{"compound": "alpha-quartz SiO₂", "space_group": "P3₂21, No. 154", "system": "As_Si-B_Si associate, charge -1, spin 1/2, about C1 symmetry, nucleus: O with 1 Si at 1.61 Å and 1 As at 1.76 Å, 1.76 Å from the atom with the most spin", "method": "DD-PBE0 on HSE06 geometries", "remark": "this charge is never the stable one", "¹⁷O A_iso [MHz]": -18.2, "uniaxial hyperfine constant b of the oxygen-17 nucleus (A∥ = a + 2b) [MHz]": -4.80, "¹⁷O NQCC [MHz]": -7.93, "N↑ − N↓ in the atom's Voronoi cell [electrons]": 0.024}
{"compound": "monoclinic HfO₂", "system": "Cᵢ, charge +1, spin 1/2, about C1 symmetry, nucleus: O with 1 C at 1.41 Å and 3 Hf at 2.16 to 2.32 Å, 1.41 Å from the atom with the most spin", "method": "r²SCAN on HSE06 geometries", "remark": "in a test radical the isotropic part was over 25% off the all-electron value", "¹⁷O A_iso [MHz]": -23.9, "uniaxial hyperfine constant b of the oxygen-17 nucleus (A∥ = a + 2b) [MHz]": -14.3}
{"compound": "α-Al₂O₃", "space_group": "R-3c, No. 167", "system": "Nᵢ, charge +1, spin 1, about C1 symmetry, nucleus: O with 4 Al at 1.89 to 1.99 Å, 2.47 Å from the atom with the most spin", "method": "r²SCAN on HSE06 geometries", "remark": "a lower, rearranged state exists; the ground state is unsure; in a test radical the isotropic part was over 25% off the all-electron value", "¹⁷O A_iso [MHz]": -11.2, "uniaxial hyperfine constant b of the oxygen-17 nucleus (A∥ = a + 2b) [MHz]": -3.60}
{"compound": "InGaZnO4", "space_group": "P2/m", "system": "Ga on Zn's site next to Zn on Ga's site, Ga and Zn ordered in rows, charge +1, spin 1/2, about C1 symmetry, nucleus: O with 3 Zn at 1.96 to 2.01 Å and 1 Ga at 2.01 Å, 2.59 Å from the atom with the most spin", "method": "hybrid DFT (HSE06)", "¹⁷O A_iso [MHz]": -14.3, "uniaxial hyperfine constant b of the oxygen-17 nucleus (A∥ = a + 2b) [MHz]": -19.5, "¹⁷O NQCC [MHz]": -2.78, "quadrupolar asymmetry parameter η_Q": 0.34, "N↑ − N↓ in the atom's Voronoi cell [electrons]": 0.112, "integrated s spin density inside the atomic PAW sphere [electrons]": 0.003}